Calculated properties

formula & symmetry & case & theory & remark & result \\
\hline
2H-WSe$_{2}$ & P6$_{3}$/mmc & tungsten divacancy (Va$_{W}$–Va$_{W}$), 2H polytype, at the measured lattice, charge 0, atom: Se with 2 Se at 2.49 to 2.59 Å and 1 W at 2.51 Å, bonded to the defect's own Se & HSE06 ΔSCF on r2SCAN geometries & such values missed their lab check, which had only other elements & Se 3d core-electron binding energy shift (ΔCEBE) relative to the pristine lattice 0.27 eV \\
diamond cubic Si & Fd-3m & Sb on Si's site next to Se on Si's site, charge +1, atom: Se with 3 Si at 2.40 Å, part of the defect & r2SCAN ΔSCF & such values missed their lab check, which had only other elements; one k-point can split like atoms by about 0.3 eV; less sure, as charge may have moved towards the hole & Se 3d core-level shift with respect to Se_Si in the 0 charge state 0.06 eV; Se 3d XPS shift due to final-state effects (referenced to selenium substituting for silicon in the 0 charge state) 0.15 eV \\
InGaZnO$_{4}$ & P2/m & Se dopant on an O site, Ga and Zn ordered in rows, charge +2, on the O site with 2 Ga at 1.90 Å and 2 Zn at 1.99 to 2.34 Å, atom: Se with 1 O at 1.84 Å, 1 Zn at 2.32 Å and 2 Ga at 2.41 to 2.42 Å, part of the defect & PBEsol ΔSCF on r2SCAN geometries & such values missed their lab check, which had only other elements & Se 3d core-level shift with respect to Se_O in the 0 charge state 2.63 eV \\